Computed values

Task: estimate the the learned potential PET-MAD (on structures that it relaxed and DFT didn't) result for Na3VO4 (P-421c) (ion: Na, by: vacancy).
Answer: Em for Na vacancy migration (ML potential) 0.15 eV and Em(V_Na) for 3D percolation (MLIP) 0.15 eV

Task: estimate the the learned potential PET-MAD (on structures that it relaxed and DFT didn't) result for Na3MoO4Cl (P4/nmm) (ion: Na, by: vacancy).
Answer: Em for Na vacancy migration (ML potential) 0.41 eV and Em(V_Na) for 3D percolation (MLIP) 0.81 eV